We ran HSE06 on the point defect Taᵢ in diamond cubic Si (charge 0, spin 1/2, about C3v symmetry, nucleus: Ta with 10 Si at 2.45 to 2.81 Å, part of the defect and with the most spin) (remark: transition-metal guests' couplings missed their lab check; sensitive to the k-mesh; rough, as it's sensitive to the k-mesh; the orbital term is left out, and may be large; the isotropic part lacks core polarization; in a test radical the isotropic part was over 25% off the all-electron value) and found that its axial component b of the ¹⁸¹Ta hyperfine tensor (A∥ = A_iso + 2b) is 17.8 MHz.
When interstitial Ta in β-Si3N4 (space group P63/m) (charge -2, spin 1/2, about C1 symmetry, nucleus: Ta with 5 N at 2.39 to 2.69 Å and 3 Si at 2.46 to 2.70 Å, part of the defect and with the most spin) is calculated with HSE06 (remark: transition-metal guests' couplings missed their lab check; a lower, rearranged state exists; the orbital term is left out, and may be large; the isotropic part lacks core polarization; in a test radical the isotropic part was over 25% off the all-electron value), the axial component b of the ¹⁸¹Ta hyperfine tensor (A∥ = A_iso + 2b) is -14.7 MHz.